[r2SCAN] CaMg3Pd (space group Cmmm): states at the Fermi level = 0.51 per eV per atom
[r2SCAN] rhombohedral Pd₃Mg₂Si₂ (space group R3m): states at the Fermi level = 0.40 per eV per atom